Calculated properties

H interstitial in amorphous InGaZnO₄ (cooling rate 270 K/ps), 168-atom model no. 8; HSE06 (relaxed in HSE06) + transition-state theory with r²SCAN prefactors (remark: a learned potential made the glass; the activation energy is too high, to judge by measurements); log10 of the effective defect diffusivity in cm²/s at 100 °C, Fermi level at the conduction band minimum, including trapping at charge -1: -16.3; log10 of the effective defect diffusivity in cm²/s at 200 °C, Fermi level at the conduction band minimum, including trapping at charge -1: -13.2; log10 of the effective defect diffusivity in cm²/s at 300 °C, Fermi level at the conduction band minimum, including trapping at charge -1: -11.2; log10 of the effective defect diffusivity in cm²/s at 400 °C, Fermi level at the conduction band minimum, including trapping at charge -1: -9.8